Calculated properties

[r²SCAN+rVV10] La₂PdS₅ (lanthanum palladium sulfide) in Pmc2₁: mean atomic volume = 22 Å^3/atom
[r²SCAN] Li₄Pt₉H₂₇ (lithium platinum hydride) in P4/mmm: mean atomic volume = 9 Å^3/atom
[r²SCAN] Cu2RuO4 in P2/m: mean atomic volume = 11 Å^3/atom
[r²SCAN] FeGeSi in P4/nmm: mean atomic volume = 13 Å^3/atom
[r²SCAN] Mn₃RuC (manganese ruthenium carbide) in P4̄m2: mean atomic volume = 12 Å^3/atom
[r²SCAN+rVV10] Hf₃MoAs₆ (hafnium molybdenum arsenide) in P4/nmm: mean atomic volume = 18 Å^3/atom
[HSEsol] LiAlSnSe₄ (lithium aluminum tin selenide) in I4̄: mean atomic volume = 26 Å^3/atom
[r²SCAN] Ba₂BeO₃ (barium beryllium oxide) in P1̄: mean atomic volume = 16 Å^3/atom
[r²SCAN] Ru7C in R-3m: mean atomic volume = 13 Å^3/atom
[r²SCAN+U] NiWSiO₆ in P2: mean atomic volume = 12 Å^3/atom
[r²SCAN+U] CrO(SO₄) in P2₁2₁2₁: mean atomic volume = 12 Å^3/atom
[r²SCAN+rVV10] ordered Mg₀.₄Cd₀.₆S in C2: mean atomic volume = 24 Å^3/atom